Simulation summary

Calculations on the reaction Si-O + H2O → Si-OH + H-O of one molecule with one Si-O bond in SiOₓ (amorphous, x = 1.5, cell formula Si44O66) (at one 1.64 Å bond picked as typical, with the attacked Si bonded to 4 O, and the leaving O to 2 Si at an angle of 124° to the bond) with r2SCAN+rVV10 (remark: not checked against measurements; the glass is a bond-switching model) yield an energy of the molecule beside the bond before it reacts (relative to the free gas and the empty glass) of -0.64 eV.

With HSE06 on r2SCAN geometries, we obtain for an H atom (neighbours Zn at 1.54 Å (which has 3 O), Zn at 1.94 Å (4 O); nearest O at 2.48 and 2.51 Å) at interstitial H (charge -1; as H on metal; nearest metals Zn at 1.5 Å, Zn at 1.9 Å, Zn at 2.3 Å, In at 2.7 Å and Zn at 3.3 Å) in amorphous mixed oxide of indium, gallium and zinc in the atomic proportions 2:1:2 (remark: such values missed their lab check, which had only other elements; a learned potential made the glass; usually not the lowest form at this charge; includes a lasting rearrangement of the glass) a quadrupole coupling C_Q of ²H of 0.070 MHz and a field-gradient asymmetry η of 0.24.

Calculations on the gas-phase reaction MoO2Br2 + Si(OH)(NH2)3 → MoO(OSi(NH2)3)(OH)Br2 (second reactant: a molecular model of a silanol on nitride; surface modeled: silicon nitride) with r2SCAN-D4//ωB97X-D3(BJ) (remark: not checked against measurements; another of the model's groups binds in the highest saddle, which may lie too low; part of the path wasn't followed, so the barrier may be higher) yield an activation enthalpy at 298 K (from separated reactants, singlet path) of 3.8 kJ/mol.

With HSE06 on r2SCAN geometries, we obtain for ZnO (space group P63mc) doped with 1.2×10²¹ cm⁻³ Mo (2.78% of the Zn sublattice) (periodic array of neutral dopants, at the undoped r2SCAN lattice, site symmetry 3m, no spin-orbit coupling) (remark: not checked against measurements) a share of the conduction band edge on Mo of 1.8 % and a spin splitting of the conduction band edge (minority minus majority) of 0.315 eV.

With rev-vdW-DF2, we obtain for the reaction Al(CH3CH(CH2)CH3)(N(CH3)2)* → Al(CH3CH(CH2)CH3)* + N(CH3)2* on Al-terminated Al3Ti(110) (remark: this method missed its lab check) an activation barrier from the adsorbed reactant of 0.83 eV.

With r2SCAN+rVV10, we obtain for the reaction HfCp(NMe2)3 → Hf(NMe2)3* + C5H5* (HfCp(NMe2)3 = (cyclopentadienyl)tris(dimethylamido)hafnium) on bare tungsten(110) (1.13 nm² cell) (remark: this method missed its lab check on barriers; a higher saddle may lie on the way; crowded by its periodic images; the saddle may be that of another motion) a transition-state energy (relative to the separated reactants) of -2.76 eV.

With r2SCAN + spin-orbit coupling + Boltzmann transport with a constant mean free path, we obtain for Chevrel-phase Mo6YS8 (space group #148) (r2SCAN structure) (remark: the same calculation in r2SCAN missed its lab check; so anisotropic that a polycrystal's value can lie far from the mean) an ordinary weak-field Hall coefficient at 295 K (negative if electron-like) (field along a) of 11.3 ×10⁻¹⁰ m³/C, an ordinary weak-field Hall coefficient at 295 K (negative if electron-like) (field along c) of 28.0 ×10⁻¹⁰ m³/C and an ordinary weak-field Hall coefficient at 295 K (negative if electron-like) (averaged over directions) of 16.9 ×10⁻¹⁰ m³/C.

Calculations on C on O's site next to a vacancy of O in β-Ga2O3 (space group C2/m) (in its lowest form at each charge) with r2SCAN (remark: its two charges lie on unlike sites or axes; not checked against measurements) yield a transition level above valence band (0/-2) of 2.80 eV, a pressure coefficient of the transition level's height above the valence band (0/-2) of -4 meV/GPa and a pressure coefficient of the transition level's depth below the conduction band (0/-2) of 49 meV/GPa.

With RPBE//r2SCAN+rVV10, we obtain for the reaction BuSH → C4H9S* + H* (by C-H scission; BuSH = butanethiol) on bare TiC(100) surface (1.21 nm² cell) (remark: not checked against measurements) a reaction energy (from the separated reactants to the adsorbed products) of 1.45 eV.

Calculations on MoOI3(ads) → MoOI2(ads) + I(ads) on the Mo(321) surface with rev-vdW-DF2 (remark: the barrier may be too low, as DFT didn't follow the whole path) yield a Mo-I distance in the transition state (breaking bond) of 3.24 Å, a magnitude of the transition state's imaginary frequency (rigid slab) of 25 cm-1, a net Bader charge on the adsorbate in the transition state of -1.67 e and a zero-point correction to the forward barrier of -0.01 eV.

With ωB97M-V/SMD//B3LYP-D4 with 12 explicit outer waters, we obtain for the aqueous equilibrium [Mn(HO2)2(H2O)4] + HO2⁻ ⇌ [Mn(HO2)3(H2O)3]⁻ + H2O (ligand, in any protonation state: peroxide) (remark: this method missed its lab check; the method's mean absolute error on like measurements is 1.8 log units) a log10 of the binding constant at 25 °C of 1.3 and a standard Gibbs energy of reaction at 25 °C of -7.6 kJ/mol.

Calculations on the dissociation of SiOC(CH3)(CHC(CH3)(O))* into acac* and Si* on Ru(10-11) (acac: acetylacetonate) with r2SCAN+rVV10//rev-vdW-DF2 (remark: the same calculation in rev-vdW-DF2 missed its lab check) yield an activation barrier from the adsorbed reactant of 1.06 eV.

Calculations on vacant O site near the junction of Si4O5N2 with the (001) surface of Si (0.3 Å into the amorphous Si4O5N2 from interface 1, total charge 0, reaction: Si-Si + HF → Si-F + H-Si) with RPBE + transition-state theory with a kT/h prefactor (remark: one path at one site in one model; the reactants have a lower arrangement; not checked against measurements) yield a log10 of the zero-point-corrected forward rate per second (at 125 °C) of 9.7 and a log10 of the zero-point-corrected forward rate per second (at 400 °C) of 11.3.

With r2SCAN, we obtain for the 11 O atoms (those within 4 Å of the defect) at an O vacancy (charge 0; the missing O was bonded to 4 Zn; nearest metals Zn at 1.5 Å, Zn at 1.5 Å, Zn at 1.8 Å, Ga at 2.9 Å and Zn at 3.0 Å) in amorphous Ga-Zn oxide (Ga:Zn = 1:2) (remark: not checked against measurements; a learned potential made the glass) a mean initial-state O 1s binding-energy shift (relative to the same atoms without the defect) of -0.10 eV.

With rev-vdW-DF2, we obtain for the reaction TiCl4(g) + 1/2 Si2Cl6(g) + 7/2 H2(g) → TiSi(s) + 7 HCl(g) (remark: this method missed its lab check, putting depositions too far uphill) an electronic reaction energy of 5.42 eV, a reaction free energy with each gas at 1 bar (200 °C) of 4.02 eV, a reaction free energy with each gas at 1 bar (300 °C) of 3.73 eV and a reaction free energy with each gas at 1 bar (400 °C) of 3.44 eV.

Calculations on a stack of HfO2/SiO2 on Si0.75Ge0.25(001) strained to Si (interface 2, the first interface of SiO2 with HfO2) with TASK (remark: one small model of the interface; the alloy is an ordered stand-in; the same calculation in HSE06 missed its lab check) yield a valence band offset (VBM of amorphous SiO2 less that of amorphous HfO2) of -0.33 eV and a conduction band offset (CBM of amorphous HfO2 less that of amorphous SiO2) of -2.85 eV.

With HSE06 ΔSCF on r2SCAN geometries, we obtain for a H interstitial adjacent to La incorporated on the Al sublattice (H_i–La_Al) in corundum (Al2O3) (charge -1, atom: Al with 1 H at 1.70 Å and 6 O at 1.85 to 2.20 Å, 1.7 Å from the defect) (remark: such values missed their lab check, which had only other elements) a core-level Al 2p binding-energy shift (relative to the perfect crystal) of -0.50 eV.

Calculations on gaseous GeCl3(StBu)⁻ (doublet, anion of: (tert-butanethiolato)trichlorogermane) with ωB97X-D3(BJ) yield a highest Hirshfeld spin population on one Cl atom of 0.21 and a Hirshfeld spin population on the tert-butanethiolato ligand of 0.10.

With HSE06-D3(BJ)//r2SCAN+rVV10, we obtain for the reaction SiCl4(g) → SiCl3* + Cl* (dissociative adsorption) at two neighbouring top atoms (bare C and bare C) on 4H-SiC(000-1) that is otherwise covered with H (0.98 nm² cell) (remark: not checked against measurements) an adsorption energy before reaction (negative if bound) of -0.58 eV and a reaction energy (from the separated reactants to the product) of -3.07 eV.

With scalar-relativistic ωB97M-V, we obtain for an isolated pair of neutral B and Zn atoms (lowest electronic state found, spin-unrestricted) (remark: unlike r2SCAN's) a net number of unpaired spins (1.5 Å apart) of 1 and a net number of unpaired spins (1.6 Å apart) of 1.

Calculations on a Zn atom (bonded to 4 O at 1.91 to 2.10 Å) in amorphous In-Ga-Zn oxide (In:Ga:Zn = 5:1:3) (defect-free, quenched sample 3) with r2SCAN (remark: such values missed their lab check; a learned potential made the glass) yield a quadrupole coupling C_Q of ⁶⁷Zn of 34.0 MHz and a field-gradient asymmetry η of 0.52.

Calculations on the asymmetric 67° grain boundary (-4 7 -1)/(1 -6 13) in C11b WSi2 with r2SCAN (remark: not checked against measurements) yield a grain boundary energy of 2.26 J/m².

Calculations on the etch step (*Si)2(*SiBr)SiBr + H(g) → Si-H-Si, with the radical bridging the two atoms whose bond has parted (H• breaking the Si-Si back bond) on Si(100)-(2×1), with one Br on each dimer atom (1.18 nm² cell) with r2SCAN+rVV10 yield a zero-point correction to the adsorption energy before reaction of 0.03 eV and a zero-point correction to the reaction energy (from the separated reactants to the product) of 0.16 eV.

With LAK on r2SCAN geometries, we obtain for a Zn atom (neighbours O at 1.95, 2.00 and 2.03 Å; nearest metal Zn at 2.76 Å; 1.91 Å from the defect) with the most spin in its sphere at an O vacancy (charge +1; the missing O was bonded to 4 Zn; nearest metals Zn at 1.8 Å, Zn at 1.9 Å, Zn at 2.4 Å, Zn at 3.0 Å and Zn at 3.1 Å) in amorphous Ga-Zn oxide (Ga:Zn = 1:5) (remark: a learned potential made the glass; this form is never the stable one in HSE06) a net s spin on the atom (in its PAW sphere) of 0.073 electrons, a net p spin on the atom (in its PAW sphere) of 0.060 electrons and a net d spin on the atom (in its PAW sphere) of 0.001 electrons.

Calculations on Li on Ga's site in wurtzite GaN (space group P63mc) (charge +1, spin 3/2, about Cs symmetry, nucleus: Ga with 4 N at 1.92 to 1.95 Å, 1.95 Å from the atom with the most spin, mean of 4 alike) with HSE06 (remark: a lower, rearranged state exists; the ground state is unsure; the isotropic part lacks core polarization) yield an isotropic ⁶⁹Ga hyperfine coupling a of -35.8 MHz and an axial ⁶⁹Ga hyperfine coupling b (A∥ = a + 2b) of 0.70 MHz.

With ωB97M-V//ωB97X-D3(BJ), we obtain for the gas-phase dissociative electron attachment e⁻ + InF2(NH2) → InF(NH2) + F⁻ (remark: not checked against measurements) a thermochemical threshold energy at 0 K of 1.30 eV.

Calculations on gaseous Sn(OtBu)4 (name: tetrakis(tert-butoxo)tin) with ωB97X-D3(BJ) yield a Sn-O distance (center to ligand) of 1.942 Å, a smallest O-Sn-O angle of 108 degrees and a largest O-Sn-O angle of 113 degrees.

Calculations on AlMe3 adsorbed on bare Cu(111) (coverage 1.14 per nm², intact) with rev-vdW-DF2 yield a shortest bond from adsorbate Al to surface Cu of 2.55 Å.

Calculations on L12 Ni3Ge (space group Pm-3m) (r2SCAN structure) with r2SCAN + Boltzmann transport with a constant mean free path (remark: this method missed its lab check; the mean Hall coefficient's sign depends on the scattering that is assumed; the bands' parts of the mean Hall coefficient nearly cancel, so unequal scattering could change even its sign) yield an ordinary weak-field Hall coefficient at 295 K (negative if electron-like) of 0.900 ×10⁻¹⁰ m³/C.

With HSE06 ΔSCF on r2SCAN+rVV10 geometries, we obtain for a surface Ti atom (bonded to 5 O, and to N of the adsorbate; 1.5 Å below the adsorbate-free surface's top heavy atom) beside intact adsorbed SiMe3(NMe2) on hydroxylated anatase TiO2(001) at a terminal OH coverage of 4.7 nm⁻² (coverage 0.78 per nm²) (remark: its lab check passed, but had no case like this; the real surface's full reconstruction is left out; its calibration, in a metal, may not carry over; at best metastable, as a reacted form is lower; less sure for a transition metal in a compound) a core-level Ti 2p3/2 binding energy (from the vacuum level of the adsorbate-free surface, calibrated to one measured line) of 463.60 eV.

Calculations on an O atom (bonded to 2 In and 1 Zn at 1.98 to 2.14 Å) in InGaZnO4 in the amorphous phase (defect-free, quenched sample 1) with r2SCAN with semicore states (remark: such values missed their lab check; a learned potential made the glass) yield a quadrupole coupling C_Q of ¹⁷O of 3.68 MHz.

Calculations on a Si atom (bonded to 1 O at 1.64 Å, 2 Si at 2.31 to 2.33 Å and 1 Ge at 2.37 Å; 2.4 Å into the Si0.5Ge0.5 from the interface) in a stack of SiO2 on Si0.5Ge0.5(001) biaxially strained to the Si lattice constant with HSE06 ΔSCF (remark: atoms' shifts narrowly missed their lab check; one small model of the interface; the alloy is an ordered stand-in; the frozen core made Si's shifts 12% too large in test molecules) yield a core-level Si 2p binding-energy shift (relative to the mean line inside the Si0.5Ge0.5) of 0.50 eV.